hybrid DFT (HSE06) gives F on O's site next to interstitial H in monoclinic HfO2 in P21/c (charge -1, spin 1/2, on the O site with 3 Hf at a mean 2.08 Å, about C1 symmetry, nucleus: Hf with 7 O at 2.07 to 2.30 Å, 3.25 Å from the atom with the most spin) (remark: hardly checked against measurements for such a metal; this charge is never the stable one; the orbital term is left out, and may be large; the isotropic part lacks core polarization) an A_iso(¹⁷⁷Hf) of -13.7 MHz and a ¹⁷⁷Hf dipolar HFC A_dip (A∥ = A_iso + 2A_dip) of 5.74 MHz.